Computed values

Task: estimate the DFT-r2SCAN result for Ba2LaYPd4 (space group Pmm2).
Answer: atomic volume 27.7 Å³/atom

Q: What does r2SCAN+rVV10 give for MgZn2Cl6 (space group P-31m)?
A: The magnetic moment per atom is 0.00 μB/atom.